Calculated properties

| Crystal | Space group | Case | Method | Remark | Result |
|---|---|---|---|---|---|
| wurtzite GaN | P63mc | Zn on Ga's site next to interstitial H | r2SCAN meta-GGA | - | binding energy (positive if they attract) (Zn_Ga(-1) + H_i(+1) → Zn_Ga–H_i(0)) 1.32 eV |
| orthorhombic Ba$_2$YInTe$_5$(100) surface | #36 | Ba$_2$YInTe$_5$ termination above Ba$_2$YInTe$_5$, from the bulk band edges | r2SCAN+rVV10 | - | electron affinity 3.76 eV |
| monoclinic Cd$_3$Se$_2$S | #9 | Li dopant on a Cd site, 4a site at (0, 0.08, 0) | r2SCAN+rVV10 with HSE06 band edges | - | transition level above valence band (0/-1) 0.08 eV; transition level below conduction band (0/-1) 1.61 eV |
| RbZn4(BO3)3 | P2/c | Dy on Zn's site, site 4g at 0.21 0.33 0.56, in the growth that favours it most | r2SCAN with HSE06 band edges | - | formation energy with Fermi level in mid gap 0.95 eV |
| triclinic C$_{15}$H$_{13}$ClN$_2$O$_2$S | #2 | vacant H site, 2i site, fractional coordinates 0.37, 0.48, 0.38, in equilibrium with the competing phases the host would decompose into | r2SCAN+rVV10 with HSE06 band edges | further charges may be stable | formation energy with Fermi level at valence band top (charge 0) 2.01 eV; formation energy with Fermi level at valence band top (charge -1) 3.12 eV |
| orthorhombic CsOH·2H$_2$O(100) surface | #29 | OH termination above H and OH, from the bulk band edges | r2SCAN meta-GGA | - | electron affinity 1.31 eV |
| rhombohedral Sb$_2$TeS$_2$ | #160 | vacant Te site | r2SCAN+rVV10 with HSE06 band edges | further charges may be stable | transition level above valence band (+2/0) 0.70 eV; transition level below conduction band (+2/0) 0.35 eV |
| monoclinic Mg$_3$(TeO$_3$)$_2$Cl$_2$ | #12 | - | r2SCAN+rVV10 | - | exfoliation energy 14.9 meV/Å²; exfoliation energy 35 meV/atom; layer ionisation energy 6.85 eV |